We ran r2SCAN+rVV10 on rock salt Zn0.67Mg0.33O with Sn on 4.17% of the cation sites and compensating vacancies on 4.17% of the cation sites (stress-free, one quasi-random Zn28Mg16Sn2O48 cell) and found that its Zn effective coordination number is 5.8, its mean bond length around Zn is 2.124 Å, its Mg effective coordination number is 5.9, its mean bond length around Mg is 2.100 Å, its Sn effective coordination number is 5.9 and its mean bond length around Sn is 2.059 Å.
We ran r2SCAN+rVV10 on zinc blende Zn0.67Mg0.33O with Se on 8.33% of the anion sites (stress-free, one quasi-random Zn32Mg16O44Se4 cell) and found that its Zn effective coordination number is 3.7, its mean bond length around Zn is 1.991 Å, its Mg effective coordination number is 4.0, its mean bond length around Mg is 1.975 Å, its O effective coordination number is 4.0 and its mean bond length around O is 1.978 Å.